Relaxed structures from a DFT study of Fe on Pt's site at the 1/2⟨110⟩ 60° dislocation in Pt (Fm-3m)

They can include metastable forms and reference structures, such as a clean host or a free molecule. Learned potentials proposed many of the starting structures, and made any amorphous part.

The defect in the dipole's cell (FePt629, net moment 5 μB), relaxed in PBEsol with the first 432 atoms held:
630
Lattice="42.2779 0 -0.6929 1.1936 27.1104 0.6847 0 0 8.3149" pbc="T T T"
Pt 24.826 0.915 -0.37
Pt 29.762 0.766 -0.285
Pt 19.886 1.14 -0.294
Pt 26.504 3.087 -0.287
Pt 14.929 1.365 -0.198
Pt 28.166 5.28 -0.194
Pt 23.306 5.441 -0.23
Pt 25.012 7.633 -0.173
Pt 31.406 2.979 -0.138
Pt 41.211 3.319 -0.053
Pt 34.724 0.798 -0.013
Pt 39.685 1.034 0.012
Pt 36.293 3.096 -0.031
Pt 23.578 12.271 -0.046
Pt 20.491 14.74 0.061
Pt 22.11 16.962 0.119
Pt 6.497 8.136 0.16
Pt 23.827 19.183 0.162
Pt 19.104 19.406 0.208
Pt 25.807 21.382 0.175
Pt 20.867 21.591 0.25
Pt 27.601 23.53 0.167
Pt 29.29 25.69 0.233
Pt 3.283 10.302 0.276
Pt 22.611 23.738 0.27
Pt 24.325 25.874 0.278
Pt 1.832 7.935 0.397
Pt 19.376 26.111 0.375
Pt 3.902 3.552 0.641
Pt 0.425 5.613 0.55
Pt 34.325 25.638 0.584
Pt 2.385 1.282 0.67
Pt 5.384 5.79 0.67
Pt 7.409 1.505 0.841
Pt 42.799 23.824 0.782
Pt 39.347 25.862 0.753
Pt 27.291 0.828 1.023
Pt 22.359 1.022 1.047
Pt 17.409 1.259 1.143
Pt 24.053 3.176 1.091
Pt 12.444 1.446 1.191
Pt 28.954 3.017 1.151
Pt 19.124 3.394 1.151
Pt 9.064 3.68 1.159
Pt 25.738 5.352 1.16
Pt 20.866 5.542 1.173
Pt 15.929 5.752 1.247
Pt 22.625 7.728 1.214
Pt 32.248 0.738 1.261
Pt 33.849 3.011 1.324
Pt 14.135 3.605 1.255
Pt 10.762 5.854 1.346
Pt 17.899 7.949 1.26
Pt 13.284 8.148 1.343
Pt 24.306 9.941 1.27
Pt 19.616 10.17 1.302
Pt 37.2 0.908 1.405
Pt 42.171 1.156 1.377
Pt 38.747 3.204 1.353
Pt 8.763 8.133 1.436
Pt 14.958 10.408 1.369
Pt 21.236 12.392 1.36
Pt 16.558 12.638 1.411
Pt 22.828 14.614 1.423
Pt 2.049 26.11 1.411
Pt 7.009 26.345 1.436
Pt 10.299 10.499 1.458
Pt 11.866 12.784 1.473
Pt 18.149 14.861 1.467
Pt 13.451 15.044 1.499
Pt 8.742 15.061 1.545
Pt 19.773 17.083 1.526
Pt 15.062 17.283 1.539
Pt 10.327 17.362 1.539
Pt 7.154 19.589 1.536
Pt 3.893 21.74 1.505
Pt 8.726 21.892 1.52
Pt 5.439 24.047 1.453
Pt 5.625 10.413 1.583
Pt 7.17 12.741 1.56
Pt 4.032 14.919 1.631
Pt 5.595 17.263 1.58
Pt 21.477 19.298 1.577
Pt 2.381 19.417 1.591
Pt 16.719 19.502 1.596
Pt 11.931 19.631 1.558
Pt 23.322 21.483 1.603
Pt 13.566 21.857 1.617
Pt 25.098 23.625 1.606
Pt 10.327 24.161 1.561
Pt 26.805 25.769 1.621
Pt 4.186 8.041 1.68
Pt 18.426 21.693 1.653
Pt 20.14 23.853 1.695
Pt 15.229 24.049 1.711
Pt 31.791 25.648 1.723
Pt 21.849 25.993 1.715
Pt 11.971 26.372 1.709
Pt 16.908 26.219 1.792
Pt 2.878 5.714 1.933
Pt 1.406 3.435 2.005
Pt 4.893 1.414 2.082
Pt 36.84 25.73 2.113
Pt 41.839 25.987 2.124
Pt 6.46 3.672 2.175
Pt 24.826 0.915 2.402
Pt 29.762 0.766 2.487
Pt 19.886 1.14 2.478
Pt 9.943 1.492 2.474
Pt 26.504 3.087 2.484
Pt 21.594 3.28 2.498
Pt 23.306 5.441 2.541
Pt 14.929 1.365 2.573
Pt 31.406 2.979 2.634
Pt 16.637 3.508 2.587
Pt 28.166 5.28 2.577
Pt 18.411 5.65 2.59
Pt 8.079 5.824 2.644
Pt 25.012 7.633 2.599
Pt 20.252 7.835 2.617
Pt 36.293 3.096 2.741
Pt 41.211 3.319 2.719
Pt 11.615 3.668 2.662
Pt 13.394 5.828 2.683
Pt 15.576 8.061 2.684
Pt 21.955 10.049 2.667
Pt 17.285 10.295 2.717
Pt 23.578 12.271 2.726
Pt 34.724 0.798 2.759
Pt 39.685 1.034 2.783
Pt 11.017 8.177 2.773
Pt 12.629 10.482 2.798
Pt 18.898 12.518 2.77
Pt 14.214 12.732 2.826
Pt 20.491 14.74 2.833
Pt 2.986 23.939 2.84
Pt 4.534 26.236 2.789
Pt 6.497 8.136 2.932
Pt 7.97 10.47 2.898
Pt 9.519 12.784 2.899
Pt 15.803 14.967 2.87
Pt 11.096 15.078 2.904
Pt 22.11 16.962 2.891
Pt 17.423 17.193 2.923
Pt 7.96 17.331 2.938
Pt 12.695 17.344 2.923
Pt 23.827 19.183 2.934
Pt 4.767 19.512 2.939
Pt 9.541 19.634 2.925
Pt 25.807 21.382 2.947
Pt 1.466 21.637 2.916
Pt 6.312 21.83 2.886
Pt 11.142 21.902 2.95
Pt 27.601 23.53 2.939
Pt 7.883 24.131 2.87
Pt 9.486 26.403 2.935
Pt 3.283 10.302 3.048
Pt 4.817 12.664 3.001
Pt 6.387 15.004 2.968
Pt 3.231 17.173 3.01
Pt 19.104 19.406 2.98
Pt 14.325 19.58 2.967
Pt 20.867 21.591 3.021
Pt 15.994 21.783 3.035
Pt 22.611 23.738 3.042
Pt 12.779 24.121 3.044
Pt 29.29 25.69 3.004
Pt 24.325 25.874 3.05
Pt 17.681 23.958 3.103
Pt 19.376 26.111 3.147
Pt 1.832 7.935 3.169
Pt 14.443 26.308 3.173
Pt 0.425 5.613 3.322
Pt 2.385 1.282 3.441
Pt 3.902 3.552 3.412
Pt 5.385 5.79 3.442
Pt 34.325 25.638 3.356
Pt 39.347 25.862 3.524
Pt 7.409 1.505 3.613
Pt 42.799 23.824 3.553
Pt 27.291 0.828 3.794
Pt 22.359 1.022 3.818
Pt 17.409 1.259 3.915
Pt 28.954 3.017 3.923
Pt 24.053 3.176 3.863
Pt 19.124 3.394 3.923
Pt 9.064 3.68 3.931
Pt 25.738 5.352 3.931
Pt 20.866 5.543 3.944
Pt 32.248 0.738 4.032
Pt 12.444 1.446 3.963
Pt 14.135 3.605 4.027
Pt 15.929 5.752 4.018
Pt 22.625 7.728 3.986
Pt 17.9 7.949 4.032
Pt 24.306 9.941 4.042
Pt 42.171 1.156 4.149
Pt 33.849 3.011 4.096
Pt 38.747 3.204 4.125
Pt 10.763 5.854 4.118
Pt 13.284 8.148 4.114
Pt 19.616 10.17 4.074
Pt 14.958 10.408 4.14
Pt 21.236 12.392 4.132
Pt 37.2 0.908 4.177
Pt 8.763 8.133 4.208
Pt 10.299 10.499 4.23
Pt 16.558 12.638 4.183
Pt 11.866 12.784 4.245
Pt 22.828 14.614 4.195
Pt 18.149 14.861 4.239
Pt 5.439 24.047 4.225
Pt 2.049 26.11 4.182
Pt 7.009 26.345 4.208
Pt 7.17 12.741 4.331
Pt 13.451 15.044 4.271
Pt 8.742 15.061 4.316
Pt 19.773 17.083 4.298
Pt 15.062 17.283 4.311
Pt 10.327 17.362 4.311
Pt 21.477 19.298 4.349
Pt 7.153 19.589 4.308
Pt 11.931 19.631 4.33
Pt 3.893 21.74 4.277
Pt 8.726 21.892 4.292
Pt 10.327 24.161 4.332
Pt 5.625 10.413 4.355
Pt 4.032 14.919 4.403
Pt 5.595 17.263 4.352
Pt 2.381 19.417 4.362
Pt 16.719 19.502 4.367
Pt 23.322 21.483 4.375
Pt 18.426 21.693 4.425
Pt 13.566 21.857 4.389
Pt 25.097 23.625 4.377
Pt 26.805 25.769 4.392
Pt 4.186 8.041 4.452
Pt 20.14 23.853 4.467
Pt 15.229 24.049 4.482
Pt 31.791 25.648 4.495
Pt 21.849 25.992 4.487
Pt 11.971 26.372 4.48
Pt 16.908 26.219 4.564
Pt 2.878 5.714 4.705
Pt 1.406 3.435 4.777
Pt 4.894 1.414 4.854
Pt 6.46 3.672 4.947
Pt 36.84 25.729 4.884
Pt 41.839 25.987 4.895
Pt 24.826 0.915 5.174
Pt 19.886 1.14 5.25
Pt 9.943 1.492 5.246
Pt 29.762 0.766 5.259
Pt 14.929 1.365 5.345
Pt 26.504 3.087 5.256
Pt 21.594 3.28 5.27
Pt 28.166 5.28 5.349
Pt 23.306 5.441 5.313
Pt 31.406 2.979 5.406
Pt 16.638 3.508 5.359
Pt 11.615 3.668 5.433
Pt 18.412 5.65 5.362
Pt 8.079 5.824 5.416
Pt 25.012 7.633 5.37
Pt 20.252 7.835 5.389
Pt 21.955 10.049 5.439
Pt 34.724 0.798 5.53
Pt 36.293 3.096 5.513
Pt 41.211 3.319 5.491
Pt 13.394 5.828 5.455
Pt 15.576 8.061 5.456
Pt 11.017 8.177 5.545
Pt 17.285 10.295 5.489
Pt 23.578 12.271 5.498
Pt 18.898 12.518 5.542
Pt 39.685 1.034 5.555
Pt 12.629 10.482 5.569
Pt 14.214 12.732 5.597
Pt 20.491 14.74 5.604
Pt 15.803 14.967 5.641
Pt 2.986 23.939 5.612
Pt 7.883 24.131 5.642
Pt 4.534 26.236 5.56
Pt 6.497 8.136 5.703
Pt 7.97 10.47 5.67
Pt 9.519 12.784 5.67
Pt 6.387 15.004 5.739
Pt 11.096 15.078 5.675
Pt 22.11 16.962 5.663
Pt 17.423 17.193 5.695
Pt 7.96 17.331 5.71
Pt 12.695 17.344 5.695
Pt 23.827 19.183 5.705
Pt 4.767 19.512 5.711
Pt 9.541 19.634 5.697
Pt 14.325 19.58 5.739
Pt 25.806 21.382 5.718
Pt 1.465 21.637 5.688
Pt 6.312 21.83 5.658
Pt 11.142 21.902 5.722
Pt 27.6 23.529 5.711
Pt 9.486 26.403 5.706
Pt 3.283 10.302 5.819
Pt 4.817 12.664 5.772
Pt 3.231 17.173 5.782
Pt 19.104 19.406 5.751
Pt 20.867 21.591 5.793
Pt 15.994 21.783 5.807
Pt 22.61 23.738 5.813
Pt 12.779 24.121 5.815
Pt 29.29 25.69 5.776
Pt 24.325 25.874 5.822
Pt 1.832 7.935 5.94
Pt 17.68 23.958 5.875
Pt 19.376 26.111 5.919
Pt 14.443 26.308 5.944
Pt 0.425 5.613 6.093
Pt 34.325 25.638 6.127
Pt 2.385 1.282 6.213
Pt 3.902 3.552 6.184
Pt 5.385 5.79 6.213
Pt 42.799 23.824 6.325
Pt 39.347 25.862 6.296
Pt 7.409 1.505 6.384
Pt 27.291 0.828 6.566
Pt 22.359 1.022 6.59
Pt 24.053 3.176 6.634
Pt 17.409 1.259 6.687
Pt 12.444 1.446 6.735
Pt 28.954 3.017 6.695
Pt 19.124 3.394 6.695
Pt 9.064 3.68 6.702
Pt 25.738 5.352 6.703
Pt 20.866 5.543 6.716
Pt 32.248 0.738 6.804
Pt 14.135 3.605 6.798
Pt 15.929 5.752 6.79
Pt 22.625 7.728 6.758
Pt 17.9 7.949 6.803
Pt 24.306 9.941 6.814
Pt 19.616 10.17 6.846
Pt 37.2 0.908 6.948
Pt 42.171 1.156 6.921
Pt 33.849 3.011 6.867
Pt 38.747 3.204 6.897
Pt 10.762 5.854 6.889
Pt 13.284 8.148 6.886
Pt 14.958 10.408 6.912
Pt 21.236 12.392 6.904
Pt 8.763 8.133 6.98
Pt 10.299 10.499 7.002
Pt 16.558 12.638 6.954
Pt 11.866 12.784 7.017
Pt 22.828 14.614 6.966
Pt 18.149 14.861 7.011
Pt 13.451 15.044 7.042
Pt 3.893 21.74 7.048
Pt 5.439 24.047 6.996
Pt 2.049 26.11 6.954
Pt 7.009 26.345 6.979
Pt 5.625 10.413 7.126
Pt 7.17 12.741 7.103
Pt 8.742 15.061 7.088
Pt 19.773 17.083 7.07
Pt 5.595 17.263 7.123
Pt 15.062 17.283 7.083
Pt 10.327 17.362 7.083
Pt 21.477 19.298 7.12
Pt 2.381 19.417 7.134
Pt 16.719 19.502 7.139
Pt 7.153 19.589 7.08
Pt 11.931 19.631 7.101
Pt 23.322 21.483 7.147
Pt 8.726 21.892 7.063
Pt 25.097 23.625 7.149
Pt 10.327 24.161 7.104
Pt 4.186 8.041 7.224
Pt 4.032 14.919 7.174
Pt 18.426 21.693 7.196
Pt 13.566 21.857 7.16
Pt 20.14 23.853 7.239
Pt 26.805 25.769 7.164
Pt 15.229 24.049 7.254
Pt 31.791 25.648 7.266
Pt 21.849 25.992 7.259
Pt 16.908 26.219 7.336
Pt 11.971 26.372 7.252
Pt 1.406 3.435 7.549
Pt 2.878 5.714 7.477
Pt 4.893 1.414 7.625
Pt 6.46 3.672 7.718
Pt 36.84 25.729 7.656
Pt 41.839 25.987 7.667
Pt 9.943 1.492 8.018
Pt 21.594 3.28 8.042
Pt 16.637 3.508 8.131
Pt 18.411 5.65 8.134
Pt 11.615 3.668 8.205
Pt 8.079 5.824 8.187
Pt 13.393 5.828 8.227
Pt 20.252 7.835 8.16
Pt 15.576 8.061 8.227
Pt 21.955 10.049 8.211
Pt 11.017 8.177 8.317
Pt 17.285 10.295 8.261
Pt 12.629 10.482 8.341
Pt 18.898 12.518 8.314
Pt 4.533 26.236 8.332
Pt 7.97 10.47 8.442
Pt 14.214 12.732 8.369
Pt 9.519 12.784 8.442
Pt 15.803 14.967 8.413
Pt 11.096 15.078 8.447
Pt 6.312 21.83 8.429
Pt 2.986 23.939 8.384
Pt 7.883 24.131 8.414
Pt 4.817 12.664 8.544
Pt 6.387 15.004 8.511
Pt 17.423 17.193 8.467
Pt 7.96 17.331 8.482
Pt 12.695 17.344 8.467
Pt 4.767 19.512 8.483
Pt 9.541 19.634 8.468
Pt 14.325 19.58 8.511
Pt 1.465 21.637 8.46
Pt 11.142 21.902 8.493
Pt 9.485 26.403 8.478
Pt 3.231 17.173 8.554
Pt 15.994 21.783 8.578
Pt 17.68 23.958 8.647
Pt 12.779 24.121 8.587
Pt 14.443 26.308 8.716
Pt 40.857 10.075 -0.262
Pt 42.397 12.442 -0.334
Pt 39.243 14.579 -0.257
Pt 39.348 7.726 -0.168
Pt 36.132 9.903 -0.157
Pt 37.699 12.223 -0.207
Pt 33.007 5.255 -0.097
Pt 37.837 5.405 -0.082
Pt 29.798 7.506 -0.134
Pt 34.577 7.57 -0.114
Pt 31.404 9.783 -0.116
Pt 26.67 9.854 -0.116
Pt 28.286 12.097 -0.076
Pt 33.008 12.125 -0.122
Pt 29.876 14.359 -0.052
Fe 34.552 14.409 -0.135
Pt 25.169 14.496 0.011
Pt 31.428 16.642 -0.041
Pt 32.964 18.984 -0.021
Pt 26.769 16.726 0.051
Pt 28.442 18.986 0.077
Pt 30.985 21.283 0.074
Pt 32.675 23.461 0.271
Pt 36.343 21.344 0.757
Pt 37.828 23.589 0.783
Pt 41.306 21.529 0.871
Pt 39.895 19.204 1.022
Pt 40.048 12.33 1.119
Pt 41.603 14.7 1.059
Pt 38.431 16.833 1.141
Pt 30.592 5.238 1.245
Pt 27.405 7.558 1.228
Pt 41.733 7.83 1.163
Pt 38.496 9.971 1.186
Pt 35.333 12.183 1.21
Pt 36.869 14.473 1.175
Pt 35.418 5.317 1.307
Pt 40.266 5.507 1.277
Pt 32.193 7.515 1.269
Pt 36.961 7.636 1.253
Pt 29.038 9.797 1.272
Pt 33.772 9.837 1.253
Pt 30.643 12.071 1.289
Pt 25.927 12.168 1.324
Pt 32.241 14.359 1.272
Pt 33.77 16.634 1.271
Pt 35.23 18.987 1.256
Pt 27.516 14.404 1.367
Pt 29.1 16.654 1.395
Pt 30.708 18.961 1.418
Pt 24.441 16.838 1.475
Pt 26.15 19.072 1.508
Pt 28.348 21.308 1.508
Pt 30.123 23.47 1.533
Pt 33.656 21.311 1.563
Pt 0.935 10.184 1.743
Pt 2.467 12.557 1.679
Pt 0.866 17.069 1.683
Pt 35.274 23.469 2.022
Pt 40.325 23.708 2.188
Pt 42.272 19.313 2.337
Pt 38.854 21.426 2.26
Pt 42.397 12.442 2.437
Pt 40.787 16.956 2.447
Pt 40.857 10.074 2.51
Pt 39.256 14.584 2.517
Pt 37.541 19.099 2.506
Pt 29.801 7.51 2.636
Pt 39.347 7.725 2.603
Pt 36.134 9.884 2.617
Pt 37.686 12.232 2.562
Pt 34.559 14.403 2.594
Pt 36.103 16.728 2.609
Pt 33.006 5.253 2.674
Pt 37.837 5.402 2.688
Pt 34.578 7.561 2.656
Pt 31.405 9.784 2.655
Pt 26.669 9.854 2.655
Pt 28.28 12.096 2.695
Pt 32.988 12.087 2.651
Pt 29.862 14.356 2.723
Pt 31.439 16.633 2.726
Pt 25.168 14.496 2.782
Pt 26.769 16.727 2.823
Pt 28.441 18.988 2.848
Pt 32.959 19.003 2.755
Pt 30.983 21.285 2.846
Pt 32.675 23.461 3.043
Pt 1.679 14.815 3.075
Pt 36.351 21.349 3.528
Pt 41.306 21.529 3.643
Pt 37.833 23.59 3.553
Pt 41.614 14.702 3.832
Pt 39.896 19.205 3.793
Pt 41.732 7.829 3.934
Pt 40.045 12.329 3.889
Pt 38.444 16.837 3.915
Pt 30.591 5.239 4.016
Pt 40.265 5.506 4.049
Pt 32.192 7.511 4.041
Pt 27.406 7.557 3.999
Pt 36.964 7.624 4.027
Pt 29.036 9.796 4.044
Pt 33.772 9.817 4.028
Pt 38.495 9.972 3.956
Pt 35.334 12.156 4.001
Pt 36.893 14.482 3.969
Pt 35.227 19.005 4.027
Pt 35.417 5.312 4.08
Pt 30.632 12.066 4.063
Pt 25.925 12.166 4.096
Pt 27.507 14.405 4.14
Pt 32.222 14.355 4.062
Pt 33.765 16.662 4.06
Pt 29.103 16.654 4.164
Pt 24.441 16.838 4.247
Pt 30.705 18.96 4.188
Pt 26.15 19.072 4.28
Pt 28.348 21.309 4.28
Pt 33.669 21.322 4.336
Pt 30.122 23.47 4.305
Pt 0.935 10.184 4.515
Pt 2.467 12.557 4.45
Pt 0.869 17.071 4.455
Pt 35.281 23.472 4.794
Pt 38.852 21.425 5.033
Pt 40.325 23.707 4.96
Pt 42.272 19.312 5.109
Pt 42.397 12.442 5.209
Pt 40.788 16.955 5.221
Pt 40.858 10.073 5.28
Pt 37.687 12.232 5.34
Pt 39.258 14.584 5.282
Pt 37.541 19.097 5.279
Pt 33.006 5.254 5.447
Pt 29.801 7.51 5.409
Pt 34.577 7.561 5.43
Pt 39.348 7.725 5.376
Pt 31.405 9.784 5.428
Pt 26.669 9.854 5.427
Pt 36.135 9.884 5.383
Pt 32.987 12.088 5.421
Pt 34.551 14.407 5.447
Pt 36.102 16.727 5.378
Pt 37.837 5.402 5.462
Pt 28.281 12.096 5.469
Pt 29.864 14.357 5.488
Pt 31.44 16.635 5.505
Pt 32.958 19.011 5.52
Pt 25.168 14.496 5.555
Pt 26.77 16.727 5.595
Pt 28.441 18.987 5.62
Pt 30.987 21.286 5.616
Pt 1.679 14.815 5.848
Pt 32.677 23.46 5.815
Pt 36.343 21.34 6.302
Pt 37.828 23.588 6.325
Pt 41.306 21.529 6.414
Pt 41.604 14.7 6.606
Pt 39.894 19.203 6.566
Pt 41.732 7.829 6.706
Pt 38.496 9.971 6.726
Pt 40.048 12.33 6.658
Pt 38.433 16.831 6.69
Pt 30.591 5.238 6.788
Pt 40.265 5.507 6.821
Pt 32.192 7.515 6.814
Pt 27.405 7.557 6.77
Pt 36.961 7.637 6.8
Pt 29.038 9.797 6.816
Pt 33.772 9.835 6.802
Pt 30.645 12.072 6.837
Pt 35.331 12.182 6.79
Pt 36.874 14.475 6.759
Pt 33.769 16.633 6.847
Pt 35.228 18.98 6.799
Pt 35.418 5.318 6.852
Pt 25.928 12.168 6.869
Pt 27.517 14.404 6.913
Pt 32.245 14.362 6.857
Pt 29.1 16.654 6.934
Pt 24.441 16.838 7.018
Pt 30.708 18.962 6.959
Pt 26.15 19.072 7.051
Pt 28.348 21.308 7.052
Pt 33.658 21.307 7.108
Pt 30.123 23.47 7.077
Pt 2.467 12.557 7.222
Pt 0.866 17.069 7.227
Pt 0.935 10.184 7.287
Pt 35.274 23.468 7.566
Pt 40.325 23.708 7.731
Pt 38.856 21.431 7.803
Pt 42.272 19.312 7.88
Pt 40.783 16.953 7.992
Pt 37.542 19.103 8.049
Pt 36.086 16.692 8.152
Pt 1.678 14.814 8.619
